Calculated properties

Within r²SCAN, α-lead(II) orthovanadate is found to have a ΔE_f of -2.1 eV atom⁻¹. Experimentally, Pb3V2O8 (P21/c) has a formation enthalpy of -2374 kJ/mol, or -1.893 eV/atom (298 K).

Within vdW-DF-cx, I-copper tungsten selenide is found to have a ΔE_f of -0.3 eV atom⁻¹.